CaMnGeO4 (Pnma) by r2SCAN+U → shear modulus 46 GPa, Young's modulus 120 GPa
C$_{6}$O$_{3}$N$_{6}$ (P6$_{3}$/m, No. 176) by r2SCAN+rVV10 → formation energy -0.19 eV per atom
(10$\bar{1}$) Ca$_{7}$SnV$_{8}$O$_{16}$ surface (C2, No. 5) by r²SCAN → surface energy 1.08 J/m²
D03 TaW$_{3}$, point defect H$_{\mathrm{i}}$ by r²SCAN → binding energy of one added H atom -0.36 eV, volume that one added H atom takes up 3.1 Å³, change of the cell's net moment with one H atom added 0.00 μB
AgPN$_{2}$ (I$\bar{4}$2d, No. 122) by r2SCAN+rVV10 → net magnetic moment 0.00 μB per atom
PbTiO4 (I41md) by G₀W₀@r2SCAN (with r2SCAN's spin-orbit coupling added) → theoretical least direct gap by G0W0 with spin-orbit coupling 2.42 eV, theoretical excess of the least direct gap over the band gap by G0W0 with spin-orbit coupling 0.00 eV
Pt$_{7}$Ag$_{3}$ (Amm2, No. 38), point defect O$_{\mathrm{i}}$ by r²SCAN → binding energy of one added O atom -0.98 eV, volume that one added O atom takes up 12.8 Å³, change of the cell's net moment with one O atom added 0.00 μB
BaAg$_{2}$HgF$_{6}$ (Cmmm, No. 65) by r²SCAN → volume 18.8 Å³ per atom
Sr$_{15}$Cu$_{8}$MgIr$_{8}$O$_{48}$ (P1, No. 1) by r2SCAN+U → shear modulus 53 GPa, Young's modulus 139 GPa
Fe$_{5}$Ni$_{7}$ (C2/m, No. 12) by r²SCAN → bulk modulus 195 GPa
CaScSb (I4/mmm) by PBEsol → density 4.30 g/cm³, energy above competing phases 9 meV/atom, states at Fermi level 0.74 per eV per atom
La2Ni2Au (Cmmm) by r²SCAN → theoretical band gap 0.00 eV
SrBe$_{3}$O$_{4}$ (P$\bar{6}$2c, No. 190) by r2SCAN+rVV10 → mean electron effective mass 0.51 electron masses
MnSn (P6/mmm, No. 191) by r²SCAN → volume 20.1 Å³ per atom
(110) UMn$_{4}$Al$_{8}$ surface (I4/mmm, No. 139) by RPBE → adsorption energy of N by RPBE -0.34 eV
CdAl$_{2}$Se$_{4}$ (Fd$\bar{3}$m, No. 227) by a search for surface states (r2SCAN+rVV10) (remark: may differ on a face or cut of like energy) → theoretical semilocal surface band gap 1.25 eV
SrZn(CO3)2 (R-3) by r2SCAN+rVV10 → volume 11.4 Å³ per atom
ZnGaAlS4 (I-4), start: r²SCAN by G₀W₀@r2SCAN → least direct gap by G0W0 from r2SCAN 4.62 eV, excess of the least direct gap over the band gap by G0W0 from r2SCAN 0.00 eV
(321) A15 Mo$_{3}$Si surface (Pm$\bar{3}$n, No. 223) by PBEsol → surface energy 3.11 J/m²
CaNi3Zn2 (Cmmm) by r²SCAN → density 6.61 g/cm³, energy above competing phases -16 meV/atom, cohesive energy 3.42 eV/atom, states at Fermi level 0.41 per eV per atom
(11$\bar{2}$) α-Na$_{2}$IrO$_{3}$ surface by r²SCAN → work function 3.70 eV
rock salt TmSb by r²SCAN → shear modulus 44 GPa, Young's modulus 108 GPa
Cs2Te (Pnma) by r²SCAN → volume 53.2 Å³ per atom
SrLa3Ru (Cmmm) by r²SCAN → theoretical band gap 0.00 eV